First-principles data

Ni substituting for Rh in YRhAl4Ge2 (space group R-3m) (1 in 4) was studied in HSE06, where its density of states within about 0.4 eV of the Fermi level equals 0.204 states/eV per atom.